First-principles data

We ran r²SCAN on Sr3Cu2Ga9 [Immm] and found that its average net Bader charge per Sr atom is 1.31 e, its average net Bader charge per Cu atom is -0.27 e and its average net Bader charge per Ga atom is -0.37 e. When monoclinic Ba6 P1 S1 Sb2 [P2$_{1}$/c] is calculated with r2SCAN+rVV10, the nearest-neighbour Ba–P distance is 3.09 angstrom, the nearest-neighbour Ba–S distance is 3.11 angstrom and the nearest-neighbour Ba–Sb distance is 3.49 angstrom. When orthorhombic Bi2 Cd1 K2 Sr1 [Pmc2$_{1}$] is calculated with r2SCAN+rVV10, the average Bader volume per K atom is 24.1 Å3, the average Bader volume per Sr atom is 22.2 Å3, the average Bader volume per Cd atom is 28.7 Å3 and the average Bader volume per Bi atom is 55.1 Å3. When orthorhombic Br1 P1 Si1 [Pmn2$_{1}$] is calculated with r2SCAN+SOC, the VB spin splitting is 7 meV, the valence-band spin-splitting coefficient α is 0.28 eV Å and the spin splitting of the conduction band is 0.00 meV. When Cs6SF4 [Cmcm] is calculated with r2SCAN+rVV10, the V$_{zz}$(S) is -2.96 ×10²¹ V/m², the EFG asymmetry (S) is 0.09, the size of the S NMR quadrupolar coupling C$_{Q}$ is 4.97 MHz and the max. NQR freq. (S) is 2.49 MHz. When La2PtAu3Zn4 [P-4m2] is calculated with r²SCAN, the Drude plasma frequency is 4.13 eV, the v$_{F}$,rms is 4.78 ×10⁵ m/s, the ρλ is 15.0 ×10⁻¹⁶ Ω m², the lowest plasma frequency ω$_{p}$ is 3.12 eV, the ω$_{p}$,max is 4.55 eV and the ρλ along the most favorable axis is 12.0 ×10⁻¹⁶ Ω m². When orthorhombic Al6 Co1 Ru5 [Immm] is calculated with r²SCAN, the nearest-neighbour Ru–Al distance is 2.53 angstrom and the nearest-neighbour Co–Al distance is 2.56 angstrom. When La2MgPt4Sb3 [P-4m2] is calculated with r²SCAN, the CIE L* is 72, the a* value is 3, the b* is -1 and the CIELAB chroma C* is 3. We ran r2SCAN+rVV10 on Cu2MoSe4 [I-42m] and found that its average volume per atom is 23.2 Å3/atom. We ran GW (G0W0 from r2SCAN) on CaAl2Te4 [P4/nbm] and found that its calculated energy gap is 2.53 eV. When triclinic As1 Ni1 O2 [P1] is calculated with r2SCAN+U, the rate of change of the band gap with pressure is -23.7 meV/GPa, the calculated volumetric deformation potential of the energy gap is 1.82 eV, the calculated logarithmic volume derivative of the minimum direct bandgap is 1.84 eV, the log-log slope of magnetic moment versus volume is 0.26 and the hydrostatic bulk modulus is 77.0 GPa. When CsPaIrO6 [Imma] is calculated with r²SCAN, the splitting between the top valence band and the next same-spin band is 0.00 eV.